crystal  case  theory  remark  result
amorphous InGaZnO4 of low density (5.53 g/cm³)  In atom (neighbours O at 2.08, 2.13, 2.14, 2.41 and 2.58 Å; nearest metal Ga at 3.10 Å; 1.93 Å from the defect) with the most spin in its sphere at an O vacancy with one H 3.2 Å away (charge 0; as H on metal; the missing O was bonded to 3 In and 1 Ga; the metals nearest to the vacant site are In at 1.9 Å, Zn at 2.1 Å, In at 2.3 Å, Ga at 3.0 Å and Ga at 3.5 Å)  HSE06 on r2SCAN geometries  not checked against measurements; a learned potential made the glass; this method's Ga and In couplings were 30 to 70% too small in two measured radicals; the isotropic part lacks core polarization; this form is never the stable one in HSE06  ¹¹⁵In Fermi contact hyperfine coupling 4199 MHz; weakest principal hyperfine coupling to the indium-115 nucleus 4123 MHz; intermediate-magnitude principal value of the ¹¹⁵In hyperfine tensor 4130 MHz; ¹¹⁵In hyperfine interaction along the principal axis of strongest coupling 4343 MHz
indium gallium oxide (amorphous, 1 In per 1 Ga)  In atom (neighbours O at 2.11, 2.14, 2.19, 2.24, 2.27 and 2.40 Å; nearest metal Ga at 2.93 Å; 4.45 Å from the defect) at an O vacancy holding one H (charge 0; as H on metal; the missing O was bonded to 1 In and 2 Ga; nearest metals In at 2.1 Å, Ga at 2.1 Å, Ga at 2.2 Å, Ga at 3.1 Å and In at 3.4 Å)  HSE06 on r2SCAN geometries  not checked against measurements; a learned potential made the glass; this method's Ga and In couplings were 30 to 70% too small in two measured radicals; the isotropic part lacks core polarization; this form is never the stable one in HSE06  ¹¹⁵In Fermi contact hyperfine coupling 67.3 MHz; weakest principal hyperfine coupling to the indium-115 nucleus 65.3 MHz; intermediate-magnitude principal value of the ¹¹⁵In hyperfine tensor 65.4 MHz; ¹¹⁵In hyperfine interaction along the principal axis of strongest coupling 71.1 MHz
indium gallium oxide (amorphous, 1 In per 2 Ga)  metal with the most spin at an O vacancy holding one H (charge 0; with one electron trapped on metals)  DFT-r2SCAN  not checked against measurements; a learned potential made the glass; this method's Ga and In couplings were 30 to 70% too small in two measured radicals; the isotropic part lacks core polarization; such forms are almost never the stable ones; some sites may ionize in a larger cell  Fermi contact hyperfine constant for ¹¹⁵In, mean of 8 cases where the site is In 5376 MHz; isotropic ¹¹⁵In HFCC (minimum over 8 sites with In as that atom) 2530 MHz; isotropic part of the ¹¹⁵In hyperfine tensor (highest across 8 sites where the atom concerned is In) 8751 MHz; ¹¹⁵In isotropic hyperfine constant a_iso, 1σ over 8 sites where that metal is In 2374 MHz